DFT results

When Ti₃Ru₅RhAl₃ (space group P4mm) is calculated with DFT-PBE, the length of lattice vector a is 3.059 Å, the unit cell dimension c is 18.12 Å, the density ρ is 8.157 g/cm^3, the mean NN distance is 2.609 Å, the minimum first-shell distance around Ti is 2.585 Å and the maximum distance from Ti to its first-shell neighbors is 3.125 Å.